Computed values

Within HSE06 (on a learned potential's structures, which DFT didn't relax again where its forces were small, with any size correction from that potential's own relaxations, and in HSE06's lattice), CoAs2O6 (P-31m, No. 162) is found to have a lowest barrier to long-range interstitial Cu migration with the HSE06 hybrid functional of 0.183 eV.
a Pd2Se(100) slab (Pnma, No. 62) was studied in r2SCAN+rVV10, where its specific surface energy equals 0.83 J/m^2.
Cd2Zn2TeSe3 (C2) was studied in hybrid DFT (HSE06), where its mean atomic volume equals 27.4 Å3/atom.
CuIn2AsTe2 (I-4m2, No. 119) was studied in r2SCAN+rVV10, where its electron effective mass equals 0.03 m_0.